First-principles data

1. AlAg6Sb (#25): DFT-PBEsol energy of formation 0.0 eV/atom
2. aluminum tantalate (AlTaO4) (#65): WC energy of formation -2.9 eV/atom
3. In2NAs (#156): DFT-r2SCAN (remark: doubtful: it includes the strain energy of another functional's geometry) energy of formation 0.0 eV/atom
4. TaTi (#166): r2SCAN+rVV10 (remark: doubtful: it includes the strain energy of another functional's geometry) energy of formation 0.1 eV/atom
5. Hf3VWC5 (R3m): SCAN (remark: doubtful: it includes the strain energy of another functional's geometry) energy of formation -0.7 eV/atom
6. MoSSe (#187), P-6m2 atomic arrangement with 35% mixed pairs: PET-OMat-S+D3(BJ) (machine-learned potential) energy of formation -0.8 eV/atom
7. zircon (ZrSiO4): DFT-PBE energy of formation -3.1 eV/atom; vs measured: formation enthalpy -2033.4 kJ/mol, or -3.5125 eV/atom (zircon, 298 K)
8. Ga2Al3N2As3 (Cm): DFT-PBEsol (remark: doubtful: it includes the strain energy of another functional's geometry) energy of formation -0.4 eV/atom
9. ZrHfGe2O8 (#6): SCAN (remark: doubtful: it includes the strain energy of another functional's geometry) energy of formation -2.8 eV/atom
10. titanium aluminide (TiAl) (#62): DFT-r2SCAN energy of formation -0.4 eV/atom; vs measured: TiAl (P4/mmm): formation enthalpy -75.32 kJ/mol
11. NaAg4Cl5 (C2/m): PET-MAD-S 1.6 (machine-learned potential) energy of formation -0.9 eV/atom
12. Cd6S4SeTe (#156): PET-MAD-S 1.6 (machine-learned potential) energy of formation -0.8 eV/atom